Simulation summary

## Y4CuC2S (P-6m2)
DFT (r2SCAN) results
unscreened plasma energy of the conduction electrons: 2.08 eV
minimum unscreened ħω_p over polarizations: 1.32 eV
lowest-energy plasmon: 13.49 eV
solar energy absorption of an opaque layer: 59 %
T_lum (film thickness 10 nm): 24 %
hyperbolic window width: 0.00 eV

## orthorhombic Au3 Ba8 Pt1 (C222)
DFT (r2SCAN) results
mean Ba Bader volume: 48.3 Å³
mean Pt Bader volume: 45.5 Å³
mean Au Bader volume: 51.6 Å³

## monoclinic Cl6 Cr1 Ti1 Tl1 (C2/c)
r2SCAN+U+rVV10 results
per-atom electron population of the occupied Tl(6s) states: 2.0
occupied Tl 6s band center relative to the valence band maximum: -4.41 eV
per-atom electron population of the occupied Tl(6p) states: 0.7
per-atom electron population of the occupied Cr(3d) states: 4.6
occupied Cr 3d band center relative to the valence band maximum: -1.97 eV
per-atom electron population of the occupied Ti(3d) states: 2.4

## Ca3Ni4As4 (Immm)
DFT (r2SCAN) results
remark: metallic, and in good metals electrons carry most of the heat
Pugh's ratio B/G: 2.01
longitudinal sound velocity: 5.19 km s⁻¹
transverse elastic wave velocity v_t: 2.84 km s⁻¹
Debye sound velocity v_D: 3.17 km s⁻¹
Θ_D: 362 K
glass limit of κ_lat: 0.89 W m⁻¹ K⁻¹

## C12H16F6O6 (P21212)
r2SCAN+rVV10 results
shortest H–O distance: 0.98 Å
shortest C–H distance: 1.09 Å
shortest C–O distance: 1.21 Å
shortest C–F distance: 1.34 Å

## tetragonal Cl5 K4 Tl1 (I4/m)
r2SCAN+rVV10 shifted to the HSE06 gap results
RI (long-wavelength limit): 1.67
ion-clamped dielectric constant: 2.80
n(589 nm): 1.70
long-wavelength Δn: 0.022
Δn(589 nm): 0.029
V_d: 30

## monoclinic Cd2 Mg1 O6 Ru1 (P2_1/c)
DFT (r2SCAN) results
shortest Ru–O distance: 1.91 Å
shortest Mg–O distance: 2.06 Å
shortest Cd–O distance: 2.24 Å

## tetragonal Bi1 Ge2 Pd7 (I4/mmm)
DFT (r2SCAN) results
shortest Pd–Ge distance: 2.48 Å
shortest Pd–Bi distance: 2.86 Å

## cubic Ag4 Te3 (Fd-3m)
r2SCAN+rVV10 results
mean Ag Bader volume: 24.1 Å³
mean Te Bader volume: 33.3 Å³

## hexagonal Cu4 Hf3 Si2 (P-62m)
DFT (r2SCAN) results
stiffness coefficient c11: 255 GPa
stiffness coefficient c12: 96.7 GPa
stiffness coefficient c13: 123 GPa
stiffness coefficient c33: 251 GPa
stiffness coefficient c44: 124 GPa

## tetragonal Pd1 Pt1 Sb1 (P4/nmm)
DFT (r2SCAN) results
formation energy: -0.31 eV atom⁻¹

## triclinic B1 H4 N1 O8 P2 Zn1 (P-1)
DFT (r2SCAN) results
stiffness coefficient c45: -8.6 GPa
stiffness coefficient c46: 3.1 GPa
stiffness coefficient c56: -5.9 GPa

## monoclinic Co4 In1 O8 (C2/m)
r2SCAN+U results
magnetic moment: 0.00 μB/atom

## hexagonal Y1 Zr11 (P6/mmm)
DFT (r2SCAN) results
yttrium electric field gradient (V_zz): 8.51 ×10²¹ V/m²
EFG asymmetry parameter η at the Y site: 0.00

## orthorhombic La1 Ni1 Si3 (Cmmm)
DFT (r2SCAN) results
interband part of Im ε(ω) at a photon energy of 3 eV: 13
interband part of Im ε(ω) at a photon energy of 5 eV: 12

## tetragonal Ge2 Rh5 Sc2 Zr1 (P4/mbm)
DFT (r2SCAN) results
reflectance at 450 nm: 48 %
reflectance at 550 nm: 46 %
reflectance at 633 nm: 50 %
reflectance at 650 nm: 51 %

## monoclinic Br6 K2 Pa1 (P2_1/c)
r2SCAN+rVV10 results
energy above the hull (EAH): 0.0 meV atom⁻¹
cohesive energy E_c: 3.83 eV atom⁻¹
D_calc: 4.17 g/cc
formation energy E_f calculated with spin–orbit coupling (SOC): -1.870 eV atom⁻¹

## hexagonal I1 La5 Sn3 (P6_3/mcm)
DFT (r2SCAN) results
real dielectric function ε_1(633 nm): 7.2
imaginary permittivity ε″ at 633 nm: 15

## Y2Mg3Rh2 (C2/m)
DFT (r2SCAN) results
shortest Mg–Rh distance: 2.66 Å
shortest Y–Rh distance: 2.89 Å

## YIr2Ge4 (Pnma), 193Ir Mössbauer spectrum
DFT (r2SCAN) results
average isomer shift relative to Ir metal: 0.14 mm/s

## CaLa2Zn9 (R-3m)
DFT (r2SCAN) results
mean Ca Bader volume: 14.8 Å³
mean La Bader volume: 23.2 Å³
mean Zn Bader volume: 18.8 Å³

## triclinic C20H12FIO2S (P-1)
r2SCAN+rVV10 results
mean C Bader volume: 10.5 Å³
mean H Bader volume: 6.5 Å³
mean O Bader volume: 16.0 Å³
mean S Bader volume: 14.0 Å³
mean I Bader volume: 50.2 Å³
mean F Bader volume: 16.1 Å³

## rhombohedral Ag4 In3 Mg2 (R-3m)
DFT (r2SCAN) results
interband part of Im ε(ω) at a photon energy of 0.5 eV: 33
interband part of Im ε(ω) at a photon energy of 0.75 eV: 23
interband part of Im ε(ω) at a photon energy of 1 eV: 26
interband part of Im ε(ω) at a photon energy of 1.25 eV: 36
interband part of Im ε(ω) at a photon energy of 1.5 eV: 37
interband part of Im ε(ω) at a photon energy of 2 eV: 24

## hexagonal C2 Ga1 Sb1 V4 (P-6m2)
DFT (r2SCAN) results
calculated band gap including spin-orbit coupling: 0.00 eV

## rhombohedral Ba4 Cl1 F1 N2 (R-3m)
hybrid DFT (HSE06) results
calculated band gap: 1.87 eV

## tetragonal La8 Sb1 Si5 (I-4)
DFT (r2SCAN) results
per-atom electron population of the occupied La(5d) states: 2.0
barycentre of the filled part of the La 5d band referenced to the Fermi energy: -2.05 eV
per-atom electron population of the occupied La(4f) states: 0.1
barycentre of the filled part of the La 4f band referenced to the Fermi energy: -1.37 eV
per-atom electron population of the occupied Si(3p) states: 3.0
barycentre of the filled part of the Si 3p band referenced to the Fermi energy: -1.55 eV

## triclinic Co1 F6 Rb1 Ru1 (P-1)
r2SCAN+U results
volume: 15.6 Å^3/atom

## orthorhombic Al1 Mn1 Zr1 (Imma)
DFT (r2SCAN) results
ρλ figure of merit along the worst transport axis: 18.5 ×10⁻¹⁶ Ω m²
current spin polarization: 19 %

## orthorhombic Au2 Mg5 Sr1 (Immm)
DFT (r2SCAN) results
remark: metallic, and in good metals electrons carry most of the heat
Pugh's ratio B/G: 2.14
longitudinal sound velocity: 3.80 km s⁻¹
transverse elastic wave velocity v_t: 2.04 km s⁻¹
Debye sound velocity v_D: 2.28 km s⁻¹
Θ_D: 236 K
glass limit of κ_lat: 0.53 W m⁻¹ K⁻¹

## RbUO3Br (P21/m)
DFT (r2SCAN) results
average Bader charge of Rb: 0.89 e
average Bader charge of U: 2.96 e
average Bader charge of O: -1.05 e
average Bader charge of Br: -0.69 e

## triclinic Cr1 Na4 O4 (P-1)
hybrid DFT (HSE06) results
calculated minimum direct band gap: 3.41 eV

## orthorhombic Ba1 H4 Na2 (Cmcm)
r2SCAN+rVV10 results
sodium electric field gradient (V_zz): -1.26 ×10²¹ V/m²
EFG asymmetry parameter η at the Na site: 0.56
abs(C_Q) for Na: 3.18 MHz
highest pure quadrupole resonance frequency of sodium: 1.67 MHz
barium electric field gradient (V_zz): -2.34 ×10²¹ V/m²
EFG asymmetry parameter η at the Ba site: 0.09